Simulation summary

compound & symmetry & case & method & density of states within about 0.2 eV of the Fermi level [states/eV per atom] \\
\hline
ZrPd$_{2}$ & #139 & on the lattice of TiPd2 & r²SCAN & 0.546 \\